Calculations on TaWGeSi₃ (P4mm, tetragonal) with HSE06 hybrid DFT yield a mean density of states in a window of roughly ±0.4 eV centred on EF of 0.184 states/eV per atom.

With HSE06 hybrid DFT, we obtain for Ti4Ta4SiGe3 (Amm2) (+1.2% biaxial strain in the (100) plane) a mean density of states in a window of roughly ±0.4 eV centred on EF of 0.431 states/eV per atom, a total energy per atom referenced to zero strain of 5.982 meV per atom and a direction-averaged in-plane stress σip (positive for tension) of 4.661 GPa.

Calculations on Ta₃Li₂ (I4/mmm, tetragonal) with HSE06 hybrid DFT yield a mean density of states in a window of roughly ±0.4 eV centred on EF of 0.572 states/eV per atom.

Calculations on NiPtAu₈ (P4/m, tetragonal) with MS-B86bl (remark: doubtful: the average over energy may be far from the value at the Fermi level itself, and can even change the other way) yield a mean density of states in a window of roughly ±0.4 eV centred on EF of 0.600 states/eV per atom.

With BEEF-vdW, we obtain for PtSSe (P3m1, trigonal) (under 4 GPa pressure) a mean density of states in a window of roughly ±0.4 eV centred on EF of 0.252 states/eV per atom.

Calculations on half-Heusler MgPtSb with vdW-DF3-opt1 yield a mean density of states in a window of roughly ±0.4 eV centred on EF of 0.425 states/eV per atom.

With r2SCAN+rVV10, we obtain for CrS2 (Pa-3) a mean density of states in a window of roughly ±0.4 eV centred on EF of 0.139 states/eV per atom, a degree of spin polarisation around EF of 15.46 % and a largest on-site spin moment of 2.632 Bohr magnetons.

With HSE06 hybrid DFT, we obtain for MgZn₂Sb₂ (C2/m, monoclinic) a mean density of states in a window of roughly ±0.4 eV centred on EF of 0.103 states/eV per atom.